compound; symmetry; system; functional; remark; result
triclinic AgMnInTe3; P1; -; LDA; -; "calculated widest gap in the density of states around E_F 0.380 eV; calculated HOMO-LUMO gap 0.380 eV"
monoclinic GaAlAsSb (010) surface; Cm; slab thickness = 13.3 Å; HSE03; -; near-Fermi-level density of states (DOS, window half-width ≈ 0.2 eV) 0.297 states/eV per atom
orthorhombic WHg2TlF6; Immm; -; r²SCAN; -; near-Fermi-level density of states (DOS, window half-width ≈ 0.4 eV) 0.828 states/eV per atom
monoclinic Sn4S3Se4Te; Pm; neutral Sn_{S} (site 3 of 3), 24-atom simulation cell; rVV10; -; near-Fermi-level density of states (DOS, window half-width ≈ 0.4 eV) 0.354 states/eV per atom
cubic beryllium telluride (BeTe); F-43m; -; r2SCAN+rVV10; -; effective mass of electrons 0.35 m_e
rhombohedral Y2ScAlO6; R-3; -; r²SCAN; -; effective mass of electrons 0.97 m_e
trigonal SrVZnF6 (11-20) surface; P312; slab thickness = 10.8 Å; r²SCAN; -; maximum local spin moment 2.424 Bohr magnetons
tetragonal SrPdZnGa2; I-4m2; neutral V_{Sr}, 25-atom simulation cell; HSE06; -; near-Fermi-level density of states (DOS, window half-width ≈ 0.4 eV) 0.372 states/eV per atom
orthorhombic In2AlSb3 (010) surface; Imm2; slab thickness = 13.5 Å; HSE06; -; calculated minimum direct band gap 1.414 eV
monoclinic Mg2InAl3O8; C2/m; neutral V_{Al} (6-fold site), 28-atom simulation cell; r²SCAN; -; "average outward breathing displacement of the defect's nearest neighbours 0.173 Å; largest displacement of a host atom 0.321 Å"
cubic V6RuPd; Pm-3; neutral Pd_{Ru}, 32-atom supercell, elemental reference states; HSE06; doubtful: it includes the strain energy of another functional's geometry; formation enthalpy 0.78 eV
Mg5La2Y; I4/mmm; (110) surface, 7.7 Å film; HSE06; -; near-Fermi-level density of states (DOS, window half-width ≈ 0.2 eV) 0.921 states/eV per atom
triclinic AgAuIn2Te8; P-1; -; r²SCAN; -; "near-Fermi-level density of states (DOS, window half-width ≈ 0.4 eV) 0.385 states/eV per atom; isotropic shear modulus μ (Hill approximation) 14.06 GPa; VRH Young's modulus 36.41 GPa; Poisson's ratio ν_H in the Hill approximation 0.295; polycrystalline longitudinal sound velocity 2.615 km s⁻¹; aggregate shear-wave velocity V_S 1.411 km s⁻¹"
trigonal Ga7AlTe2Se6; P3m1; -; LDA; -; "calculated widest gap in the density of states around E_F 0.566 eV; calculated HOMO-LUMO gap 0.566 eV"
tetragonal AuAg5; P4/mmm; -; AM05; -; formation energy -0.02 eV atom⁻¹
tetragonal SrY3In4; P4/mmm; neutral V_{In}, 32-atom simulation cell; HSE06; -; near-Fermi-level density of states (DOS, window half-width ≈ 0.4 eV) 0.500 states/eV per atom
orthorhombic La4Ga3Sn; Pmm2; neutral V_{Ga} (site 1 of 3), 32-atom simulation cell; HSE06; -; near-Fermi-level density of states (DOS, window half-width ≈ 0.4 eV) 0.779 states/eV per atom
HfPdCuGa; F-43m; (110) surface, 8.8 Å film; PET-OMAD-S (machine-learned potential); -; surface formation energy 1.61 J/m2
CaPbGeO4; Fdd2; -; BEEF-vdW; doubtful; effective mass of electrons 1.11 m_e
tetragonal HfZrGa2; I4_1md; -; PBEsol; -; volume 18.4 Å³ per atom
trigonal SrMg2F6 (11-20) surface; P-31m; slab thickness = 7.9 Å; PBEsol; -; VBM depth below vacuum 8.35 eV
tetragonal Mg5Si3; I4/mcm; Zn_{Mg} (5-fold site), 1 in every 40 substituted; r²SCAN; doubtful: the cells may differ in a second way, such as a distortion that only some of them made, so their differences needn't come from the stated change; near-Fermi-level density of states (DOS, window half-width ≈ 0.4 eV) 0.284 states/eV per atom
orthorhombic HfW2TiO8; Imm2; -; PBEsol; -; near-Fermi-level density of states (DOS, window half-width ≈ 0.4 eV) 0.434 states/eV per atom
Rb2VCl3F; Immm; (100) surface, 10.5 Å film; HISS; not the ground state; VBM depth below vacuum 4.84 eV
orthorhombic Mg3Au2In (110) surface; Pmc2_1; slab thickness = 7.9 Å; TM; doubtful: it includes the strain energy of another functional's geometry; surface formation energy 1.22 J/m2
monoclinic Hf3SnS8; P2/m; freestanding sheet, layer number N = 1; HSE06+D3(BJ); -; VBM depth below vacuum 7.18 eV
monoclinic V8Mo3 (100) surface; C2/m; slab thickness = 10.7 Å; PET-MAD-S 1.6 (machine-learned potential); -; surface formation energy 3.15 J/m2
Heusler ScPd2In (110) surface; Fm-3m; slab thickness = 6.9 Å; PBEsol; -; near-Fermi-level density of states (DOS, window half-width ≈ 0.2 eV) 0.627 states/eV per atom
orthorhombic IrRh3; Pmmm; -; r²SCAN; -; "unit-cell edge length a 2.693 Å; b 3.812 Å; unit-cell edge length c 5.388 Å"
cubic HfNiGe; F-43m; -; PBEsol; without LO-TO splitting; highest Γ-point phonon frequency 249 cm-1
trigonal In3AlSb4; P3m1; neutral In_{Al}, 32-atom supercell, elemental reference states; r²SCAN; -; formation enthalpy -0.06 eV
SrGaP; Pnma; Cl substituting for P, 1 in 8; r²SCAN; doubtful: the result may have an error that comes from the set-up or the analysis; mean dopant–neighbour distance over the 2 closest atoms 2.784 Å